Calculated properties

ScNiP [#62] | PET-OMat-S (machine-learned potential) | E_form: -1.2 eV per atom
NiOCl, two-dimensional (2D) nanosheet | DFT-PBE (remark: doubtful) | E_form: -0.7 eV per atom